Simulation summary

Compound  Symmetry  Method  Magnetic moment [μB per atom]
Ba₄Mo₃O₁₀  I4/mmm, #139  r2SCAN  0.00
AlSi29C29N  P31m  r2SCAN  0.00
wurtzite-derived ZnSiN₂  -  r²SCAN+rVV10  0.00
Li₅InO₄  Pmmn, #59  HSE06  0.00